DFT results

Calculations on the complex formed by the oxygen self-interstitial and the oxygen self-interstitial in sapphire (alumina) (charge 0) with r²SCAN yield a mean QTAIM charge q(O) of 2 atoms 1.3 Å from the centre of the defect of -0.86 e, a mean QTAIM charge q(O) of 2 atoms 1.6 Å from the centre of the defect of -0.86 e, a mean QTAIM charge q(Al) of 2 atoms 1.8 Å from the centre of the defect of 2.50 e, a mean QTAIM charge q(Al) of 2 atoms 2.5 Å from the centre of the defect of 2.50 e, a mean QTAIM charge q(O) of 2 atoms 2.6 Å from the centre of the defect of -1.64 e and a mean QTAIM charge q(O) of 2 atoms 3.2 Å from the centre of the defect of -1.66 e.